DFT results

At the hybrid DFT (HSE06) level, a Si atom (bonded to 1 N at 1.72 Å and 3 Si at 2.34 to 2.42 Å; bonded to the added N; 0.7 Å into the Si from the interface) at a Si dangling bond (backed by three Si, a model of the Pb1 centre) with added NH2 (charge 0; 0.6 Å into the amorphous SiO2 from the interface) in a stack of SiO2 on (001) silicon (remark: one small model of the interface) shows an IAO partial charge on Si in the ground state of 0.39 e.
At the hybrid DFT (HSE06) level, a Si atom (bonded to 1 H at 1.46 Å, 2 O at 1.63 to 1.67 Å and 1 C at 1.91 Å; bonded to the added H; 1.2 Å into the amorphous SiO2 from the interface at the C face (000-1) of 4H-SiC) at interstitial H (charge -1; 1.7 Å into the amorphous SiO2 from the interface at the C face (000-1) of 4H-SiC) in a stack of SiO2 on 4H-SiC(0001) and (000-1) (remark: one small model of the interface; atoms move off their sites) shows an IAO partial charge on Si in the ground state of 1.38 e.